| Formula | System | Functional | Remark | Electron affinity (EA) [eV] |
|---|---|---|---|---|
| platinum(IV) selenide | sheet | PW91 | - | 4.38 |
| nickelous bromide | sheet, bilayer, 180° twist, Br above subsurface Br | PBE+D3(BJ) | - | 5.22 |
| gallium monosulfide | sheet | optB88-vdW | - | 3.91 |
| BiSbSeTe₂ | sheet, two monolayers in the same orientation, tellurium above selenium | PBE+D3 | doubtful | 4.62 |